First-principles data

r²SCAN gives Cu2InGaO4 [C2/m] an average distance from the Ga site to its 6 nearest neighbors of 2.021 Å.